2H-tantalum(IV) sulfide, ε_[1-100] = +3%, uniaxial; r2SCAN+D3(BJ); density of electronic states g(E) within roughly 0.2 eV on either side of the Fermi level: 0.778 states/eV per atom; E_strained − E_unstrained: 9.881 meV atom⁻¹; stress along the uniaxial loading direction (positive for tension): 5.526 GPa
TaTi5C3 in R3; WC; density of electronic states g(E) within roughly 0.2 eV on either side of the Fermi level: 0.982 states/eV per atom
Ca3AgIn2 in P4/mmm; HSE06 (remark: doubtful); density of electronic states g(E) within roughly 0.2 eV on either side of the Fermi level: 0.405 states/eV per atom
HfZnNiAl in F-43m; MS-PBEl; density of electronic states g(E) within roughly 0.2 eV on either side of the Fermi level: 0.358 states/eV per atom; Fermi velocity averaged over the Fermi surface: 6.292 10⁵ m/s